Computed values

dissociation of adsorbed HF into adsorbed F and H on Ru(0001) with 9.8 preadsorbed O atoms per nm², surface cell area 1.02 nm² by harmonic transition-state theory on r2SCAN+rVV10//rev-vdW-DF2 (remark: the same calculation in rev-vdW-DF2 missed its lab check on clean surfaces' barriers) => log10 of the forward rate constant in s⁻¹ at 200 °C 3.7, log10 of the forward rate constant in s⁻¹ at 300 °C 5.3, log10 of the forward rate constant in s⁻¹ at 400 °C 6.5, log10 of the reverse rate coefficient in s⁻¹ per surface site at 300 °C, for unit coverages of the reacting species 6.7, decadic logarithm of the reactive sticking coefficient at 300 °C in the absence of blocking by the layer -4.3
the reaction SiI(CH3)3* → SiI(CH3)2* + CH3* on Mo(110) by harmonic transition-state theory on optB88-vdW//rev-vdW-DF2 (remark: the same calculation in rev-vdW-DF2 missed its lab check on barriers; the path may rise further; only an estimate, as no saddle converged; further bonds break past the saddle) => log10 of the forward rate constant in s⁻¹ at 200 °C 6.2, log10 of the forward rate constant in s⁻¹ at 300 °C 7.5, log10 of the forward rate constant in s⁻¹ at 400 °C 8.3, log10 of the reaction probability per incident gas molecule at 300 °C 0.0
the reaction CH2CH(CH2)O* → CH2CH(CH)O* + H* on Ir(211) by harmonic transition-state theory on rev-vdW-DF2 (remark: this method missed its lab check on barriers) => log10 of the forward rate constant in s⁻¹ at 200 °C 5.6, log10 of the forward rate constant in s⁻¹ at 300 °C 6.8, log10 of the forward rate constant in s⁻¹ at 400 °C 7.7, log10 of the reverse rate coefficient in s⁻¹ per surface site at 300 °C, for unit coverages of the reacting species 2.7
reaction CCHC* → CHC* + C* on Rh(111) precovered with 4.0 CO per nm², surface cell area 1.01 nm² by harmonic transition-state theory on r2SCAN+rVV10//rev-vdW-DF2 (remark: the same calculation in rev-vdW-DF2 missed its lab check on clean surfaces' barriers; the slab's lower magnetic state isn't used) => log10 of the forward rate constant in s⁻¹ at 200 °C 0.9, log10 of the forward rate constant in s⁻¹ at 300 °C 3.1, log10 of the forward rate constant in s⁻¹ at 400 °C 4.7, log10 of the reverse rate coefficient in s⁻¹ per surface site at 300 °C, for unit coverages of the reacting species 2.4
hydrogen transfer from adsorbed CH3CC to the N-terminated ε-TaN(10-11) surface to form adsorbed CH2CC by harmonic transition-state theory on rev-vdW-DF2 (remark: this method missed its lab check on barriers) => log10 of the forward rate constant in s⁻¹ at 200 °C 8.2, log10 of the forward rate constant in s⁻¹ at 300 °C 9.0, log10 of the forward rate constant in s⁻¹ at 400 °C 9.6, log10 of the reverse rate coefficient in s⁻¹ per surface site at 300 °C, for unit coverages of the reacting species 1.6